Calculated properties

* La6P3OS2 (C2/m): r²SCAN+rVV10 quadrupole coupling size (S) 1.68 MHz, highest NQR line (S) 0.856 MHz
* CoNi2Pt8 (C2/m): r2SCAN meta-GGA quadrupole coupling size (Ni) 17.9 MHz, highest NQR line (Ni) 9.02 MHz
* NiV₂Te₅ (Cmcm): r²SCAN+rVV10 quadrupole coupling size (V) 3.99 MHz, highest NQR line (V) 0.853 MHz
* ThTi2O6 (C2/c): r2SCAN meta-GGA quadrupole coupling size (Ti) 16.9 MHz, highest NQR line (Ti) 3.38 MHz
* DyCuGe (P6₃mc): r2SCAN meta-GGA quadrupole coupling size (Ge) 13.2 MHz, highest NQR line (Ge) 2.20 MHz
* K3LuV2O8 (P-3m1): r2SCAN meta-GGA quadrupole coupling size (V) 3.46 MHz, highest NQR line (V) 0.742 MHz
* InCrF₃ (C2/m): r²SCAN+U+rVV10 quadrupole coupling size (Cr) 25.2 MHz, highest NQR line (Cr) 13.4 MHz
* TaV₂AuN (P4/mmm): r2SCAN meta-GGA quadrupole coupling size (V) 7.40 MHz, highest NQR line (V) 1.55 MHz, field gradient Vzz (N) -0.66 ×10²¹ V/m², field gradient's asymmetry (N) 0.42, quadrupole coupling size (N) 0.328 MHz, highest NQR line (N) 0.280 MHz
* Mg3In4Al (I4/mmm): r2SCAN meta-GGA quadrupole coupling size (Al) 1.22 MHz, highest NQR line (Al) 0.367 MHz
* MgRh₆GeAs₃ (P-6m2): r2SCAN meta-GGA quadrupole coupling size (Ge) 2.31 MHz, highest NQR line (Ge) 0.385 MHz, field gradient Vzz (As) -8.03 ×10²¹ V/m², field gradient's asymmetry (As) 0.77, quadrupole coupling size (As) 60.4 MHz, highest NQR line (As) 33.0 MHz
* Rb₄KPu₃O₁₂ (I4/m): r²SCAN+U quadrupole coupling size (K) 0.623 MHz, highest NQR line (K) 0.311 MHz
* HfCr₄Al (F-43m): r2SCAN meta-GGA quadrupole coupling size (Cr) 11.9 MHz, highest NQR line (Cr) 6.49 MHz, field gradient Vzz (Al) -0.42 ×10²¹ V/m², field gradient's asymmetry (Al) 0.53, quadrupole coupling size (Al) 1.49 MHz, highest NQR line (Al) 0.427 MHz
* K₂ZnGeS₄ (I-4): r²SCAN+rVV10 quadrupole coupling size (Ge) 17.5 MHz, highest NQR line (Ge) 2.92 MHz, field gradient Vzz (S) 14.4 ×10²¹ V/m², field gradient's asymmetry (S) 0.30, quadrupole coupling size (S) 24.2 MHz, highest NQR line (S) 12.3 MHz
* Zr₅Sb₃O (P6₃/mcm): r2SCAN meta-GGA quadrupole coupling size (O) 0.133 MHz, highest NQR line (O) 0.040 MHz
* Cr₂MnRuN (Amm2): r2SCAN meta-GGA quadrupole coupling size (Mn) 30.8 MHz, highest NQR line (Mn) 9.17 MHz, field gradient Vzz (Ru) 1.55 ×10²¹ V/m², field gradient's asymmetry (Ru) 0.37, quadrupole coupling size (Ru) 17.2 MHz, highest NQR line (Ru) 5.04 MHz
* Ru2BrCl5 (Pmmn): r²SCAN+rVV10 quadrupole coupling size (Br) 288 MHz, highest NQR line (Br) 147 MHz
* CuInZrTe₃ (Pnma): r²SCAN+rVV10 quadrupole coupling size (In) 75.2 MHz, highest NQR line (In) 12.4 MHz, field gradient Vzz (Zr) -3.58 ×10²¹ V/m², field gradient's asymmetry (Zr) 0.16, quadrupole coupling size (Zr) 15.2 MHz, highest NQR line (Zr) 4.54 MHz
* Ti₂Pt₂In (P4/mbm): r2SCAN meta-GGA quadrupole coupling size (In) 130 MHz, highest NQR line (In) 21.7 MHz
* C₃₀H₂₂Cl₂N₂O₄Pt (P-1): r²SCAN+rVV10 quadrupole coupling size (Cl) 40.5 MHz, highest NQR line (Cl) 20.3 MHz
* B₂S₂O₉ (C2): r²SCAN+rVV10 quadrupole coupling size (S) 9.54 MHz, highest NQR line (S) 4.80 MHz
* BaSr₂Ag₃ (P4/mmm): r2SCAN meta-GGA quadrupole coupling size (Sr) 12.9 MHz, highest NQR line (Sr) 2.15 MHz
* Mn2TaAl (P4/mmm): r2SCAN meta-GGA quadrupole coupling size (Ta) 777 MHz, highest NQR line (Ta) 167 MHz, field gradient Vzz (Al) -1.67 ×10²¹ V/m², field gradient's asymmetry (Al) 0.00, quadrupole coupling size (Al) 5.93 MHz, highest NQR line (Al) 1.78 MHz
* CoRuSi (Pnma): r2SCAN meta-GGA quadrupole coupling size (Ru) 62.2 MHz, highest NQR line (Ru) 18.0 MHz, field gradient Vzz (Si) -1.98 ×10²¹ V/m², field gradient's asymmetry (Si) 0.95
* RbTiVBr6 (C2/c): r²SCAN+U+rVV10 quadrupole coupling size (Ti) 51.9 MHz, highest NQR line (Ti) 11.1 MHz, field gradient Vzz (V) 0.34 ×10²¹ V/m², field gradient's asymmetry (V) 0.00, quadrupole coupling size (V) 0.432 MHz, highest NQR line (V) 0.093 MHz